Computed values

ωB97M-V//r²SCAN+rVV10 gives the reaction SiHCl(g) + H* → SiH2Cl* (insertion in a surface bond) at a surface Si atom at a step's edge on H-terminated Si(001)-(2×1) with nonrebonded SB steps (4.73 nm² surface cell) (remark: not checked against measurements) an activation energy from the adsorbed state of 0.28 eV, an ETS relative to separated reactants of -0.35 eV and a reverse activation energy of 1.81 eV. optB88-vdW//r²SCAN+rVV10 predicts that the reaction O-H* + Ru(C6H6)(chd) → O-Ru(chd)(C6H6·H)* (Ru(C6H6)(chd) = (benzene)(1,3-cyclohexadiene)ruthenium) on amorphous SiO2 with 4.1×10¹⁴ OH/cm² (1.45 nm² supercell) (remark: r2SCAN+rVV10 missed its lab check on barriers; a lower path may exist; one patch of a glass that a learned potential made; the slab has a lower form) has an activation barrier from the adsorbed state of 1.83 eV and an ETS relative to the separated reactants of 0.55 eV. r²SCAN+rVV10 predicts that the reaction N-H* + MoCl5 → N-MoCl4* + HCl on amorphous Si3N4, surface groups: 4.3 NH2/nm² + 4.3 NH/nm² (1.16 nm² supercell) (remark: this method missed its lab check on barriers; includes a surface proton's move; its edge-sharing tetrahedra may be unusually reactive; one patch of a glass that a learned potential made; the slab has a lower form) has an activation barrier from the adsorbed state of 1.49 eV. r²SCAN+rVV10 predicts that the reaction CH3* + H* → CH4(g) (recombinative desorption) at two bonded surface atoms (Si-CH3 and Ge-H) on Si(110) surface with its remaining dangling bonds terminated by H (1.25 nm² surface cell) (remark: this method missed its lab check on barriers; a higher saddle may lie on the way) has an activation energy of 2.62 eV and an activation energy of the reverse reaction starting from the adsorbed products of 1.25 eV. rev-vdW-DF2//r²SCAN+rVV10 predicts that the reaction Ru(dmbd)(CO)3 → Ru(dmbd)(CO)2* + CO (neutral ligand's displacement; dmbd = 2,3-dimethylbutadiene) on hydroxylated α-Al2O3(0001) with 15.3 bridging OH/nm² (1.37 nm² surface cell) (remark: not checked against measurements) has an activation energy from the adsorbed state of 1.73 eV, an ETS relative to separated reactants of 1.19 eV, an activation energy of the reverse reaction starting from the adsorbed products of 0.70 eV and an effective energy barrier including the desorption step (largest climb from any state to any later state) of 1.73 eV. RPBE//r²SCAN+rVV10 predicts that the reaction GeH2(g) + H* → GeH3* (insertion in a surface bond) at a surface Ge atom on H/Ge(110) (1.36 nm² surface cell) (remark: not checked against measurements) has an activation energy from the adsorbed state of 0.13 eV, an ETS relative to separated reactants of -0.35 eV and a reverse activation energy of 1.29 eV. RPBE//r²SCAN+rVV10 predicts that the etch step NF3(g) → F (on 1 Ir) + NF2 (on 1 Ir) (NF3 breaking its N-F bond) on pristine Ir(111) surface (1.02 nm² surface cell) (remark: not checked against measurements) has an activation energy from the adsorbed state of 0.06 eV, a transition state energy with respect to the separated reactants of 0.55 eV, a reverse activation energy of 1.60 eV and an overall activation energy, taken as the largest climb from any state to a later one of 0.55 eV. RPBE//r²SCAN+rVV10 gives the reaction Hf(MeCp)2Me(OMe) → C14H19HfO* + H* (by C-H scission, with the H going to the surface's N; Hf(MeCp)2Me(OMe) = methoxo(methyl)bis(methylcyclopentadienyl)hafnium) on TiN(100) (clean surface) (1.16 nm² supercell) (remark: r2SCAN+rVV10 missed its lab check on barriers) an activation barrier from the adsorbed state of 1.35 eV and an ETS relative to the separated reactants of 2.38 eV.